{"formula": "AlN, layered hexagonal, buckling suppressed by constraint, cation-site dopants Li (8.33%) and Ta (8.33%)", "case": "stress-free, Al40Li4Ta4N48 SQS supercell, one configuration", "xc": "HSE06 on r2SCAN+rVV10 geometries", "remark": "this method missed its lab check", "calculated band-gap energy (counting any defect levels) [eV]": 2.03}
{"formula": "polar o-phase (Pca21) Hf0.5Zr0.5O2 containing uncompensated O vacancies at a site concentration of 1.56%", "case": "(001) film biaxially strained by 0%, one Hf16Zr16O63 SQS, P reversal in 32 f.u., lowest path found, path unconstrained", "xc": "LDA", "remark": "not checked against measurements; a path that begins at a vacancy wasn't tried", "energy barrier for polarization reversal [meV per formula unit]": 34.8}
{"formula": "Y-doped layered hexagonal AlN (8.33% of cation sites, layers held flat)", "case": "Al44Y4N48 SQS supercell, one configuration, coherent with wurtzite (0001) at -3% biaxial strain", "xc": "HSE06 on r2SCAN+rVV10 geometries", "remark": "not checked against measurements", "ΔE vs. wurtzite film [meV per formula unit]": 608.1}
{"formula": "amorphous In-Zn mixed oxide with a molar In-to-Zn ratio of 5:1", "case": "In atom (neighbours O at 2.07, 2.14, 2.17, 2.22 and 2.34 Å; H at 1.82 Å; nearest metal In at 3.17 Å; 1.82 Å from the defect) at interstitial H (charge -1; as H on metal; nearest metals In at 1.8 Å, In at 1.9 Å, Zn at 2.2 Å, Zn at 3.5 Å and In at 3.5 Å)", "xc": "r2SCAN", "remark": "such values missed their lab check, which had only other elements; a learned potential made the glass; usually not the lowest form at this charge", "¹¹⁵In quadrupole coupling C_Q (eQV_zz/h) [MHz]": 143, "EFG tensor asymmetry": 0.57}